Q: What does r2SCAN meta-GGA give for O vacancy in the vicinity of the a-SiO₂/a-Al₂O₃ interface (a-Al₂O₃ side, 5.2 Å from interface 1, site with 4 Al nearest neighbors) (remark: one site in one model; one charge is only metastable; the glass itself may hold the carrier; the same calculation in HSE06 missed its lab check)?
A: The (0/-1) charge transition level above the VBM of amorphous Al₂O₃ is 4.41 eV.